Simulation summary

vdW-DF2 predicts that gamma-Si3N4 (Fd-3m) has an energy per atom referenced to the P63/m structure of 250.2 meV atom⁻¹.